First-principles data

Within r2SCAN, against HSE06's band edges, tantalum replacing molybdenum in AgMoO$_{6}$P in P2$_{1}$/c is found to have an acceptor level above the VBM of 1.30 eV, a depth ΔE of the deepest defect level from the closer of E$_{c}$ and E$_{v}$ of 1.30 eV, a peak emission energy E$_{em}$ of the defect of 1.24 eV and a classical capture barrier of 0.47 eV.